Simulation summary

compound & symmetry & functional & remark & CBM effective mass [m_e] \\
\hline
Mg4S2I3Br & Cm & EV93 & doubtful & 0.46 \\